{"compound": "ordered CuI0.5Cl0.5", "space_group": "#115", "method": "DFT (PBEsol)", "remark": "doubtful: the cell and its end members may not have kept one structure", "mixing enthalpy with respect to F-43m CuI and F-43m CuCl [meV atom⁻¹]": 26.77}
{"compound": "brownmillerite Sr2In2O5", "space_group": "#46", "system": "K_{Sr} defect, 12.5% K doping", "method": "DFT (PBEsol)", "remark": "doubtful: the moment doesn't fit the electron count, so bands are partly filled on this k-mesh", "total spin magnetic moment of the cell [Bohr magnetons]": 0.667, "max. atomic spin moment ms [Bohr magnetons]": 0.094}
{"compound": "Ga4Al5InP4Sb6", "space_group": "#8", "method": "DFT (r2SCAN)", "V/N [Å³ per atom]": 25.9}
{"compound": "KAg2PSe4(100)", "space_group": "#121", "system": "film thickness 13.7 Å", "method": "DFT-LDA", "ionization energy [eV]": 4.83}
{"compound": "TiSiO4", "space_group": "#216", "system": "Nb_{Ti} defect, on 1 of 4 sublattice sites", "method": "PBEsol+U", "total spin magnetic moment of the cell [Bohr magnetons]": 1, "max. atomic spin moment ms [Bohr magnetons]": 0.524}
{"compound": "CoVS3(100)", "space_group": "#11", "system": "film thickness 11.6 Å", "method": "hybrid DFT (HSE06)", "D(E) averaged from about 0.2 eV below to about 0.2 eV above EF [states/eV per atom]": 0.276}
{"compound": "BaGe7P12", "space_group": "#148", "system": "Sn_{Ge} defect (6-fold site), on 1 of 14 sublattice sites", "method": "MACE-MPA-0 (machine-learned potential)", "ΔE_sub [eV]": -0.24}
{"compound": "RbGeF2Cl", "space_group": "#11", "method": "HISS", "computed lowest direct band-gap energy E_dir [eV]": 5.243}
{"compound": "ordered YSe0.75S0.25", "space_group": "#221", "system": "Ti_{Y} defect (next to 6 Se), on 1 of 16 sublattice sites", "method": "DFT (PBEsol)", "remark": "doubtful", "ΔE_sub [eV]": 2.01}
{"compound": "RbAuBr4(001)", "space_group": "#14", "system": "film thickness 8.7 Å", "method": "hybrid DFT (HSE06)", "ionization energy [eV]": 7.53}
{"compound": "Pd4Ag2Cu3", "space_group": "#12", "system": "H_{i}[0] defect, 36-site supercell", "method": "HSEsol", "D(E) averaged from about 0.4 eV below to about 0.4 eV above EF [states/eV per atom]": 0.236}
{"compound": "V3WMn4", "space_group": "#47", "system": "Fe_{Mn} defect (next to 6 Mn, 6 V and 2 W), on 1 of 16 sublattice sites", "method": "DFT (r2SCAN)", "remark": "doubtful", "D(E) averaged from about 0.4 eV below to about 0.4 eV above EF [states/eV per atom]": 0.614, "spin polarisation in the vicinity of the Fermi level [%]": 29.53, "total spin magnetic moment of the cell [Bohr magnetons]": 8.472, "max. atomic spin moment ms [Bohr magnetons]": 2.847}
{"compound": "Sr2GeO4", "space_group": "#139", "system": "H_{i}[0] defect, vs. pure elements, 35 atoms/cell", "method": "rev-vdW-DF2", "remark": "doubtful: it includes the strain energy of another functional's geometry", "formation energy E_f [eV]": 2.15}
{"compound": "BaMgAgGe2", "space_group": "#119", "method": "PBEsol+D3(BJ)", "D(E) averaged from about 0.4 eV below to about 0.4 eV above EF [states/eV per atom]": 0.283}
{"compound": "ScZrBi", "space_group": "#129", "method": "DFT (r2SCAN)", "lattice constant a [angstrom]": 4.291, "lattice parameter c [angstrom]": 7.966, "ρ [g cm⁻³]": 7.815, "mean NN distance [angstrom]": 3.016, "minimum nearest-neighbour distance [angstrom]": 3.007}
{"compound": "LaLuO2Bi2S4", "space_group": "Imma", "method": "HSE06+D3(BJ)", "computed bandgap energy [eV]": 1.29}